Task: estimate the HSE06 at r²SCAN's lattice result for the carbon–vacancy complex (C_N–Vac_N) in AlN (charge state +2, Cs symmetry).
Answer: mean C–Al distance (defect C to 2 Al neighbours) 1.874 Å